{"formula": "hydroxylated α-Al2O3(0001) (15.3 bridging OH/nm²)", "case": "surface Al atom (bonded to 6 O; 1.2 Å below the surface's top heavy atom; one of 7 alike)", "xc": "r2SCAN ΔSCF on r2SCAN+rVV10 geometries", "remark": "its calibration, in a metal, may not carry over", "Al 2p3/2 photoelectron peak position on a vacuum-referenced binding-energy scale calibrated with one experimental line [eV]": 77.80}